We ran r2SCAN on MoNaF4 (P2/c, no. 13) and found that its total magnetic moment per atom is 0.00 μB/atom.

We ran r2SCAN+rVV10 on RuBaSi (P4/nmm, no. 129) and found that its total magnetic moment per atom is 0.05 μB/atom.

We ran r2SCAN on MgBaAsH (P3m1, no. 156) and found that its total magnetic moment per atom is 0.00 μB/atom.

We ran r2SCAN+rVV10 on silver iodate (AgIO3) (R3c, no. 161) and found that its total magnetic moment per atom is 0.00 μB/atom.

When Ag2ReBr6 (R-3) is calculated with r2SCAN+rVV10, the total magnetic moment per atom is 0.00 μB/atom.

When Zn5Ni2Li (P4/mmm, no. 123) is calculated with r2SCAN, the total magnetic moment per atom is 0.00 μB/atom.

We ran r2SCAN+rVV10 on potassium triborate (KB3O5) (P21/c, no. 14) and found that its total magnetic moment per atom is 0.00 μB/atom.

When NiSc2Si2 (Immm, no. 71) is calculated with r2SCAN, the total magnetic moment per atom is 0.10 μB/atom.

When BeNi4BH2 (I422, no. 97) is calculated with r2SCAN, the total magnetic moment per atom is 0.00 μB/atom.

When TaBa2TlO6 (I4/m, no. 87) is calculated with r2SCANh, the total magnetic moment per atom is 0.00 μB/atom.

When Sc3TeI7 (P3m1, no. 156) is calculated with vdW-DF-cx, the total magnetic moment per atom is 0.00 μB/atom.

When Y4N3 (Pm-3m) is calculated with r2SCAN, the total magnetic moment per atom is 0.00 μB/atom.